Crystal	Symmetry	System	Theory	Remark	Result
Ru (hcp) sigma-7 (21-30)[0001] symmetric tilt boundary containing Cu	-	areal solute density 1/0.61 nm⁻²	PBEsol	only its sign in r2SCAN was checked against measurements; the host has moments that may be an artifact	Rice-Wang change in the work of separation per solute atom (negative if embrittling) (solute left where the cleavage finds it) -0.67 eV
methylated a-SiO2 (SiOCH model, 2.8 Si-CH3/nm², 1.4 OH/nm²) after the reaction O-H* + MoOF4 → O-MoOF3* + HF	-	reaction MoOF3* + H2 → MoHF3(OH)*, 1.45 nm² surface unit cell, gas-phase pressure of 10 Pa	transition-state theory on optB88-vdW//r2SCAN+rVV10	not checked against measurements; one patch of a glass that a learned potential made; the adsorbed and transition states count from slightly different forms of the surface; the reference surface relaxed to a lower form; the slab may have a lower form; with estimated vibrations	log10 of the rate constant of the reaction from the adsorbed state in s⁻¹ (250 °C) -9.6
alpha-Ga2O3	R-3c	Si on Ga's site, charge +1, no free-carrier scattering, averaged over directions	PBEsol (partly with r2SCAN force constants) + T-matrix and Boltzmann transport	the same calculation in r2SCAN missed its lab check on dopants that give free carriers; the defect's scattering is probably a little low	lattice thermal conductivity at 300 K (1e17 defects/cm³) 15.3 W/(m K); lattice thermal conductivity at 300 K (1e18 defects/cm³) 15.2 W/(m K); lattice thermal conductivity at 300 K (1e19 defects/cm³) 15.2 W/(m K); lattice thermal conductivity at 300 K (1e20 defects/cm³) 14.5 W/(m K); lattice thermal conductivity at 300 K (1e21 defects/cm³) 10.9 W/(m K)
adsorbate-free W (110) facet	-	surface W atom (bonded to 10 W, and to N of the adsorbate; level with the adsorbate-free surface's top heavy atom; one of 2 alike) beside reacted NH2 (split into NH (on W) and H (on W)), adsorption density 0.88 nm⁻²	r2SCAN+rVV10	other products may be lower	shortest bond length W-W 2.68 Å; longest bond length W-W 3.18 Å; bond length W-N (to the adsorbate) 2.07 Å
the second transition state in the aqueous cleavage of the Si-N bond of Si(NH2)F2-NHSiH3 (a cluster model of silicon nitride) by H3PO4	-	3 further explicit waters, etchant at 1 mol/L, associative path; at this point: Si-O forms	B3LYP-D4/C-PCM	-	Si-N distance (bond to the leaving group) 1.737 Å; magnitude of the imaginary frequency 84 cm-1; Si-O distance (forming bond) 2.758 Å; angle between the forming bond and the bond to the leaving group 175 degrees
OH-terminated amorphous TiO2 (4.1 OH nm⁻²)	-	reaction Hf(OtBu)4 → Hf(OtBu)3* + OtBu* (Hf(OtBu)4 = tetrakis(tert-butoxo)hafnium), 1.46 nm² surface unit cell, gas-phase pressure of 10 Pa	transition-state theory on optB88-vdW//r2SCAN+rVV10	r2SCAN+rVV10 missed its lab check on sticking probabilities; crowded by its periodic images; one patch of a glass that a learned potential made; the product can fall back, so it assumes a further step that takes 1 s; the product is barely a minimum	log10 of the net rate per site in s⁻¹, ignoring competing reactions (150 °C) -2.6; log10 of the net rate per site in s⁻¹, ignoring competing reactions (250 °C) -1.9; log10 of the net rate per site in s⁻¹, ignoring competing reactions (350 °C) -1.5; log10 of the net rate per site in s⁻¹, ignoring competing reactions (450 °C) -1.5
amorphous-phase InGaZnO4	-	O atom (bonded to 1 In, 1 Ga and 2 Zn; 2.58 Å from the defect) at an O vacancy holding two H (charge 0; as two H on metals; the missing O was bonded to 3 In and 1 Zn; nearest metals Zn at 1.9 Å, In at 2.2 Å, In at 2.2 Å, In at 2.3 Å and Zn at 3.0 Å)	r2SCAN	not checked against measurements; a learned potential made the glass; with the core hole its sign may differ	initial-state O 1s binding-energy shift (relative to its element's mean in the defect-free film) -0.19 eV; initial-state O 1s binding-energy shift (relative to the same atom without the defect) 0.06 eV
surface reaction EtCpH(ads) → EtCp(ads) + H(ads) on Ir(111)	-	EtCpH: 1-ethylcyclopentadiene	r2SCAN+rVV10//rev-vdW-DF2	not checked against measurements	reaction energy (each species adsorbed separately) -0.49 eV
alpha-Al2O3	-	H_{i}–Zr_{Al} complex, defect charge 0, C3 point symmetry	r2SCAN	-	bond length H-Zr (at the defect) 1.727 Å; net spin moment 0 μB
Rh	Fm-3m	non-close-packed step running along [11-2] on the (111) surface, unreconstructed monolayer-high step modeled by a (354) vicinal slab with 10.7 Å terraces, at the Rh site having 11 neighbors within a radius of 3.20 Å	PBEsol	-	outward displacement from the bulk site (normal to the vicinal surface) 0.03 Å; mean change in its bond lengths from the bulk -0.2 %; centre of its occupied d states (relative to the Fermi level) -2.92 eV
adsorbate-free CaO(100)	-	reaction Ca(Me2amd)* + H(Me2amd)(g) → Ca(Me2amd)2* + H* (on O) (Me2amd = N,N'-dimethylacetamidinate) at a top Ca atom (originally bonded to 5 O), simulation cell with a 1.37 nm² cross-section parallel to the surface	r2SCAN+rVV10	not checked against measurements; a state may be metastable	reaction energy of the ligand's uptake -1.24 eV
bare TiN(100)	-	reaction [C5H7O2]* + Ru(dmbd)(CO)3 → [C5H7O2]Ru(dmbd)(CO)2* + CO (Ru(dmbd)(CO)3 = tricarbonyl(2,3-dimethylbutadiene)ruthenium) at a full inhibitor layer of acetylacetone (enol) (bound by Hacac → C5H7O2* + ½ H2; 3.4 per nm²), less one molecule per cell,, 1.78 nm² cell, gas at 10 Pa	transition-state theory on r2SCAN+rVV10	not checked against measurements; from a constrained structure, not a true saddle; its electronic state is in doubt; with estimated vibrations	log10 of the prefactor of the reaction from the adsorbed state in s⁻¹ (250 °C) 11.1; log10 of the rate constant of the reaction from the adsorbed state in s⁻¹ (250 °C) -13.8
bare (111) face of copper	-	reaction AlCl3 → AlCl2* + Cl*, 0.88 nm² surface unit cell, gas-phase pressure of 10 Pa	transition-state theory on rev-vdW-DF2//r2SCAN+rVV10	this method missed its lab check on sticking probabilities	Arrhenius activation energy of the reaction from the adsorbed state (250 °C) 0.21 eV; log10 of the rate constant of the reaction from the adsorbed state in s⁻¹ (250 °C) 10.5; log10 of the reverse rate constant in s⁻¹ (250 °C) 11.5; log10 of the forward rate per site in s⁻¹, ignoring the reverse reaction (250 °C) 4.3
neutral In atom interacting with a neutral Os atom in vacuum	-	for the lowest state found, signed by the polarity of the osmium end	scalar-relativistic r2SCAN	-	dipole moment (0.4 Å apart) 0.71 D; dipole moment (0.45 Å apart) 2.06 D; dipole moment (0.5 Å apart) 1.60 D; dipole moment (0.6 Å apart) 2.43 D; dipole moment (0.7 Å apart) 2.03 D; dipole moment (0.8 Å apart) 1.97 D
gas-phase dissociation SnMeBr3⁻ → SnMeBr2 + Br⁻	-	-	ωB97M-V//ωB97X-D3(BJ)	not checked against measurements	dissociation energy at 0 K 1.85 eV
bare Si(100) slab with p(2×2) dimer buckling	-	Si atom (in Cl2HSi; bonded to H and 2 Cl, and to Si of the surface) of reacted SiHCl3 (split into Cl2HSi (on Si) and Cl (on Si)), adsorption density 0.85 nm⁻²	r2SCAN ΔSCF on r2SCAN+rVV10 geometries	its lab check passed, but had no case like this; other products may be lower	core-level Si 2p3/2 binding energy (from the vacuum level of the adsorbate-free surface, calibrated to one measured line) 106.77 eV; core-level Si 2p3/2 binding-energy shift (relative to the substrate's own line) 2.52 eV; initial-state part of the Si 2p3/2 shift (relative to the substrate's own line) 1.51 eV; final-state (screening) part of the Si 2p3/2 shift (relative to the substrate's own line) 1.01 eV
amorphous In-Ga-Zn oxide (In:Ga:Zn = 1:3:6)	-	O atom (bonded to 1 Ga and 3 Zn; 3.28 Å from the defect) at an O vacancy holding one H (charge +1; as H on metal; the missing O was bonded to 1 Ga and 3 Zn; nearest metals Zn at 1.7 Å, Zn at 1.9 Å, Zn at 2.2 Å, Ga at 2.9 Å and Zn at 2.9 Å)	r2SCAN	not checked against measurements; a learned potential made the glass; without the cell's charged background, about 0.2 eV higher per unit of positive charge; with the core hole its sign may differ	initial-state O 1s binding-energy shift (relative to its element's mean in the defect-free film) 0.16 eV; initial-state O 1s binding-energy shift (relative to the same atom without the defect) 0.14 eV
reaction 2 Ni(CH2CHCH2)Cp(g) + SiCl4(g) + 4 H2(g) → Ni2Si(s) + 2 CpH(g) + 2 CH3CHCH2(g) + 4 HCl(g)	-	-	rev-vdW-DF2	this method missed its lab check, putting depositions too far uphill	electronic reaction energy -0.62 eV; reaction free energy with each gas at 1 bar (200 °C) -1.51 eV; reaction free energy with each gas at 1 bar (300 °C) -1.76 eV; reaction free energy with each gas at 1 bar (400 °C) -2.00 eV
amorphous Si44N62H26 (a model of SiN:H at 20 at.% H concentration)	-	one triplet O2 molecule, in one cell's bottleneck window, ringed by 7 silicon and 7 nitrogen atoms, centered 1.27 Å from the nearest atom of the unperturbed matrix, closest approach 1.76 Å between oxygen and hydrogen	r2SCAN+rVV10	not checked against measurements; the glass is a bond-switching model; the search can miss sites where the gas takes an electron or reacts; for the intact gas, which may also react with the glass; the gas is partly an ion, which semilocal DFT favours; some of the gas's spin passes to the glass	barrier to permeation (highest point of the easiest path through the glass, relative to the free gas) 3.90 eV; barrier to diffusion (highest point of the easiest path through the glass, relative to the lowest site) 3.80 eV; zero-point correction to the barrier to permeation 0.06 eV
reaction NbF5(g) + Si2Cl6(g) + 11/2 H2(g) → NbSi2(s) + 6 HCl(g) + 5 HF(g)	-	-	ωB97M-V with measured sublimation enthalpies and rev-vdW-DF2's formation energy of the solid	this method missed its lab check	reaction enthalpy at 298 K 6.55 eV
aqueous Si–N bond cleavage in SiF3-NHSiH3 (Si3N4 cluster model) by H2O with the assistance of NH3	-	1 M etchant, 3 more waters treated explicitly, associative channel	LC-ωPBE-D3(BJ)/SMD//B3LYP-D4	this method missed its lab check; the change with temperature is unreliable; ωB97M-V's Si-N barriers are far below those from measured etch rates	log10 of the Eyring rate per bond in s⁻¹ (80 °C, 1 mol/L of etchant) 7.2
La-doped wurtzite Al0.83Sc0.17N with La on 16.7% of cation sites	-	fully relaxed, single Al32Sc8La8N48 SQS	PBEsol	-	static permittivity perpendicular to c (at fixed strain) 13.15; static permittivity along c (at fixed strain) 16.34
antipolar Pbca HfO2 (210) slab in vacuum (8 cation layers)	-	indices in the a, b, c = 10.0, 5.2, 5.0 Å setting, adsorbate-free	one-shot HSE06 on r2SCAN+rVV10 orbitals and geometries	not checked against measurements; the k-mesh can miss a band edge	electron affinity (from the bulk band edge, mean of both faces) 0.97 eV
splitting of a free TaCl2Br3 molecule into neutral TaCl2Br2 and Br fragments	-	-	ωB97M-V//ωB97X-D3(BJ)	not checked against measurements	bond dissociation energy at 0 K 2.68 eV
gas-phase reaction B(NEtMe)3 → B(NHMe)(NEtMe)2 + C2H4	-	-	transition-state theory on PBE0-D3(BJ)	not checked against measurements	log10 of the high-pressure rate constant in s⁻¹ (200 °C) -18.4; log10 of the high-pressure rate constant in s⁻¹ (300 °C) -12.8; log10 of the high-pressure rate constant in s⁻¹ (400 °C) -8.8
vitreous Si2N2O	-	reaction Si-O + H2 → Si-H + H-O of one molecule with one Si-O bond, one representative Si–O–Si bridge (angle 145°, bond to be broken 1.6 Å), attacked Si linked to 3 O and 1 N, leaving O to 2 Si, molecule alongside but not yet reacted	r2SCAN+rVV10	a learned potential made the glass	Bader charge of the attacked Si 3.23 e; Bader charge of the leaving O -1.65 e; Bader charge of the molecule's attacking H -0.02 e; Bader charge of the transferred H 0.00 e
gas-phase dissociative electron attachment e⁻ + ZnMe(SH) → ZnMe + SH⁻	-	-	CCSD(T)//ωB97X-D3(BJ)	not checked against measurements	thermochemical threshold energy at 0 K 1.53 eV
polar dissociation of an isolated CaBr2 molecule to CaBr⁺ and Br⁻ by electron impact	-	-	B2GP-PLYP-D3(BJ)//ωB97X-D3(BJ)	not checked against measurements	thermochemical threshold energy at 0 K 7.06 eV
Pt(110)/w-Al0.67Sc0.33N(0001)/Pt(110) capacitor in short circuit	-	8 cation planes thick, ordered alloy with zigzag chains of the rarer cation, fcc Pt strained to fit the film, abrupt single-domain model, at the interface that the polarization points away from	r2SCAN+rVV10	not checked against measurements; the electrode is strained by up to 6.5%	areal density of contacts from the film's N to the electrode's Pt 9.6 per nm²; shortest length of contacts from the film's N to the electrode's Pt 2.02 Å; mean length of contacts from the film's N to the electrode's Pt 2.09 Å; areal density of contacts from the film's Al to the electrode's Pt 7.2 per nm²; shortest length of contacts from the film's Al to the electrode's Pt 2.69 Å; mean length of contacts from the film's Al to the electrode's Pt 2.88 Å
reaction ZrI4* + SiCl3* → ZrI3* + SiCl3I* on Si-terminated ZrSi2(021) (axes c < a < b)	-	-	rev-vdW-DF2	close to its periodic image, so may depend on the cell's size	Zr-I distance in the transition state (breaking bond) 3.48 Å; I-Si distance in the transition state (forming bond) 4.07 Å; magnitude of the transition state's imaginary frequency (rigid slab) 20 cm-1; net Bader charge on the adsorbate in the transition state -0.60 e; zero-point correction to the forward barrier 0.01 eV
generalized stacking fault at half of the 1/6[11-2] displacement on (111) in a random fcc Cu0.75Pt0.25 alloy	-	in the absence of segregation	r2SCAN	rough	expansion normal to the fault 0.05 Å
single Mo adatom on a MoS2 monolayer	-	-	r2SCAN+rVV10	this method missed its lab check on metal adatoms; functionals disagree on its spin	adsorption energy from the free atom (negative if bound) -1.141 eV